Relaxed structures from a DFT study of the aqueous cleavage of the Si-O bond of SiF3-OTi(OH)3 (a cluster model of a silicate of Ti) by HF2⁻; 3 further explicit waters

They can include metastable forms and fragments. Learned potentials proposed many of the starting structures.

The reactants' complex (5 F, 10 H, 7 O, 1 Si and 1 Ti atoms, charge -1, singlet), relaxed in B3LYP-D4 in a continuum of water:
24
pbc="F F F"
O -0.669 1.246 -0.353
Ti 0.915 0.418 0.775
O 1.577 -0.774 -0.167
O 1.819 2.192 0.048
O -0.543 -0.442 1.739
Si -1.273 -1.728 2.231
F -1.516 -1.752 3.81
F -0.507 -3.093 1.916
F -2.73 -1.924 1.601
F -0.374 2.707 -2.543
F 1.902 2.818 -2.433
O -0.227 -2.413 -1.44
O -2.303 -0.664 -1.227
O 2.006 0.662 2.276
H -1.342 0.558 -0.631
H 0.466 -1.877 -0.982
H 1.901 2.421 -0.927
H -1.625 -1.383 -1.317
H 2.671 2.397 0.463
H -0.301 -3.227 -0.919
H -2.922 -0.981 -0.553
H -0.534 1.823 -1.148
H 0.734 2.781 -2.54
H 2.875 0.235 2.321

The products' complex (5 F, 10 H, 7 O, 1 Si and 1 Ti atoms, charge -1, singlet), relaxed in B3LYP-D4 in a continuum of water:
24
pbc="F F F"
O 1.611 0.455 1.047
Ti 0.159 0.033 2.051
O -1.357 -0.356 0.974
O 0.418 -0.546 3.787
O -0.467 1.704 2.513
Si -0.417 1.206 -2.454
F 0.944 1.325 -1.418
F -0.469 -0.47 -2.151
F 0.578 1.033 -3.789
F -1.813 1.072 -3.386
F -0.474 2.884 -2.554
O 1.12 -2.342 -1.03
O -1.531 1.374 -0.926
O 0.713 -2.083 1.587
H 1.43 0.795 0.14
H -1.435 -1.26 0.628
H 0.782 -1.427 3.964
H -0.45 2.464 1.911
H 2.045 -2.138 -1.235
H 0.6 -1.626 -1.457
H -1.468 0.666 -0.191
H -1.488 2.243 -0.496
H 0.101 -2.778 1.876
H 0.866 -2.227 0.609

An intermediate (5 F, 10 H, 7 O, 1 Si and 1 Ti atoms, charge -1, singlet), relaxed in B3LYP-D4 in a continuum of water:
24
pbc="F F F"
O -0.718 2.076 -1.107
Ti 1.007 1.197 -0.26
O 1.4 0.303 -1.801
O 1.806 2.84 -0.043
O -0.017 0.471 0.943
Si -0.539 -0.871 1.961
F -2.15 -0.687 1.387
F -1.016 -2.177 2.931
F -0.836 0.199 3.241
F 1.104 -1.081 2.489
F -0.222 -1.986 0.675
O -0.515 -1.681 -1.96
O -2.489 0.154 -1.19
O 2.623 0.218 0.78
H -1.461 1.393 -1.195
H 0.836 -0.478 -2.019
H -0.412 -1.912 -1.008
H -1.94 -0.528 -1.636
H 1.709 3.383 0.755
H -0.554 -2.522 -2.44
H -2.459 -0.119 -0.247
H -0.615 2.503 -1.972
H 3.241 -0.317 0.257
H 2.217 -0.378 1.459

An intermediate (5 F, 10 H, 7 O, 1 Si and 1 Ti atoms, charge -1, singlet), relaxed in B3LYP-D4 in a continuum of water:
24
pbc="F F F"
O -2.242 -1.602 -0.035
Ti -0.575 -1.365 -0.689
O 0.476 -2.009 0.685
O -0.656 -2.551 -2.07
O -0.963 0.586 -0.828
Si -1.616 1.772 0.432
F -1.002 0.72 1.608
F -2.209 2.838 1.59
F -2.178 2.729 -0.841
F -0.113 2.599 0.383
F -3.089 0.889 0.438
O 2.524 -0.517 1.808
O 2.237 1.337 -0.187
O 1.215 -0.596 -1.618
H -2.776 -0.824 0.242
H 0.033 -2.438 1.435
H 0.137 -2.832 -2.555
H -0.611 1.031 -1.614
H 1.794 -1.074 1.447
H 2.216 -0.239 2.684
H 2.404 0.781 0.613
H 1.424 1.843 0.028
H 1.905 -1.242 -1.838
H 1.663 0.163 -1.117

An intermediate (5 F, 10 H, 7 O, 1 Si and 1 Ti atoms, charge -1, singlet), relaxed in B3LYP-D4 in a continuum of water:
24
pbc="F F F"
O -0.995 1.101 -1.75
Ti 0.243 1.007 -0.353
O 1.831 1.655 -1.771
O 0.267 2.749 0.274
O -0.652 0.093 0.813
Si -0.88 -1.289 1.906
F -0.162 -2.325 0.71
F -1.556 -0.268 3.072
F -2.417 -1.582 1.211
F -1.06 -2.626 2.925
F 0.706 -1.011 2.552
O 0.941 -0.943 -1.236
O -2.929 -0.886 -1.429
O 2.027 0.535 0.864
H -0.797 1.61 -2.551
H 2.376 0.957 -2.171
H 0.063 2.943 1.202
H -2.277 -0.174 -1.613
H 0.512 -1.123 -2.087
H 0.579 -1.612 -0.606
H -2.748 -1.136 -0.501
H 2.454 2.319 -1.433
H 2.758 0.092 0.406
H 1.716 -0.086 1.567

An intermediate (5 F, 10 H, 7 O, 1 Si and 1 Ti atoms, charge -1, singlet), relaxed in B3LYP-D4 in a continuum of water:
24
pbc="F F F"
O -0.209 -1.361 -2.175
Ti 0.833 -0.065 -1.431
O 2.509 -0.538 -2.033
O 0.542 1.375 -2.537
O -0.794 0.4 -0.194
Si -2.228 -0.372 0.596
F -3.173 0.944 0.111
F -3.548 -1.104 1.345
F -2.566 -1.201 -0.867
F -1.22 -1.683 1.074
F -1.822 0.441 2.058
O 0.803 1.024 2.48
O 1.243 -1.526 0.229
O 1.761 1.28 0.017
H -1.14 -1.411 -1.864
H 3.06 -1.205 -1.595
H -0.242 1.422 -3.106
H -0.865 1.362 -0.123
H 1.832 -1.184 0.919
H 2.729 1.222 0.057
H 0.377 -1.69 0.675
H -0.155 0.833 2.365
H 1.43 1.222 0.962
H 0.842 1.817 3.036

An intermediate (5 F, 10 H, 7 O, 1 Si and 1 Ti atoms, charge -1, singlet), relaxed in B3LYP-D4 in a continuum of water:
24
pbc="F F F"
O -1.501 -1.122 2.366
Ti -1.275 -0.536 0.682
O -1.092 -1.955 -0.497
O -2.721 0.448 0.201
O 0.233 0.451 0.593
Si 1.821 0.83 0.504
F 1.52 2.079 -0.636
F 2.79 0.111 -0.597
F 2.461 1.952 1.503
F 2.266 -0.379 1.632
F -2.44 2.055 -1.943
O 0.792 -1.255 3.767
O -0.225 1.553 -2.634
O -0.015 -1.096 -2.864
H -0.707 -1.197 2.969
H -0.819 -2.84 -0.206
H -2.688 1.056 -0.576
H -1.444 1.833 -2.251
H 0.855 -0.609 4.487
H 1.376 -0.906 3.06
H -0.135 0.561 -2.737
H 0.404 1.796 -1.918
H -0.372 -1.472 -2.021
H 0.918 -1.359 -2.883

An intermediate (5 F, 10 H, 7 O, 1 Si and 1 Ti atoms, charge -1, singlet), relaxed in B3LYP-D4 in a continuum of water:
24
pbc="F F F"
O 1.205 -0.085 2.406
Ti 0.74 -0.514 0.68
O -0.769 1.012 0.697
O -0.767 2.902 -1.182
O -0.598 -1.701 0.946
Si -2.111 -2.313 0.742
F -3.086 -2.557 2.034
F -2.79 -0.73 0.607
F -2.697 -2.632 -0.753
F 1.243 1.709 -2.319
F -1.57 -3.908 0.861
O 0.193 -0.455 -1.474
O 2.11 -1.65 0.222
O 1.947 1.149 0.03
H 2.134 -0.057 2.682
H -0.772 1.746 0.016
H -0.496 3.772 -0.852
H 0.563 0.347 -1.955
H 0.521 -1.233 -1.951
H 2.975 -1.323 -0.071
H -1.642 0.565 0.644
H 0.013 2.557 -1.698
H 1.764 1.47 -0.914
H 1.889 1.927 0.606

The products' complex (5 F, 10 H, 7 O, 1 Si and 1 Ti atoms, charge -1, singlet), relaxed in B3LYP-D4 in a continuum of water:
24
pbc="F F F"
O 0.878 2.667 -1.827
Ti -0.161 1.994 -0.476
O -1.83 2.481 -1.069
O -1.033 0.724 0.979
O 0.127 3.258 0.819
Si 0.544 -2.728 0.697
F 0.377 -3.432 2.235
F 1.38 -1.381 1.403
F 2.027 -3.535 0.49
F 0.802 -1.999 -0.876
F -0.299 -4.006 -0.043
O 1.607 0.915 0.172
O -0.949 -1.806 0.889
O -0.409 0.162 -1.663
H -0.838 0.964 1.897
H 1.156 2.148 -2.599
H -2.622 2.239 -0.563
H -0.597 3.723 1.267
H 2.305 0.815 -0.494
H 1.52 0.037 0.627
H -0.993 -0.308 0.921
H -1.691 -2.191 0.404
H 0.032 -0.671 -1.349
H -1.333 -0.069 -1.84

The reactants' complex (5 F, 10 H, 7 O, 1 Si and 1 Ti atoms, charge -1, singlet), relaxed in B3LYP-D4 in a continuum of water:
24
pbc="F F F"
O -0.551 -1.298 -1.913
Ti 0.827 -0.938 -0.575
O 2.163 -1.658 -1.205
O 0.665 3.217 -0.215
O 0.215 -2.261 0.732
Si -0.985 -2.561 1.693
F -1.116 -1.591 2.955
F -0.862 -4.018 2.347
F -2.427 -2.577 1.004
F -2.371 0.223 -2.12
F 0.231 1.881 1.943
O 1.018 0.976 -1.553
O -1.228 0.226 0.502
O 1.735 0.145 0.997
H -0.303 -1.737 -2.739
H 0.484 1.053 -2.359
H 1.48 3.734 -0.13
H -1.726 0.631 -0.227
H 0.505 2.813 0.685
H 0.899 1.841 -1.051
H -0.848 0.957 1.048
H -1.58 -0.465 -2.069
H 2.605 0.529 0.808
H 1.17 0.877 1.443
